{"formula": "InGaZnO4", "sg": "P2/m, #10", "case": "Si–F defect pair (Si_Ga–F_i), ordered cations, spin moment of 1 μB in the +1 charge state and 0 μB in the 0 charge state, with the 0 state in a metastable geometry", "xc": "HISS + one-dimensional multiphonon theory with HSE06 coupling", "remark": "the same atoms are lower as another defect; one vibration describes it poorly; near or past the s-wave limit, so it only shows fast capture; such values missed their lab check badly, and real capture can be far faster", "direct multiphonon-emission cross section for valence-band hole capture at 300 K, q = 0 [cm²]": 1.3e-14}